Simulation summary

* W-Mo compound W4Mo (Fmmm), (100) plane strained biaxially by -1%: EAM (force field) strain energy 5.543 meV atom⁻¹, average in-plane stress (tensile positive) -5.627 GPa